Computed values

crystal, case, theory, remark, "Ea of the reverse step, with the products adsorbed apart as the reference [eV]"
NH2 dissociation to NH + H on Mo(110) with 7.1 preadsorbed NH per nm², simulation cell of 1.12 nm² in the surface plane, optB88-vdW//rev-vdW-DF2, "the same calculation in rev-vdW-DF2 missed its lab check on clean surfaces' barriers; the layer rearranges into a higher form than its reference, and a lower one may exist; the layer has a lower arrangement that the search missed; the barrier may be too high, as the path starts above the reactants' lowest state; the layer rearranges into a lower form than its reference; the search may have missed a lower arrangement of the layer", 1.19
HCOOH* decomposition to CHOH* + O* over Ru(0001) in the presence of coadsorbed ethylcyclopentadienyl (EtCp) at 1.3 nm⁻², simulation cell of 1.59 nm² in the surface plane, RPBE//rev-vdW-DF2, an adsorbed state may be short-lived, 1.10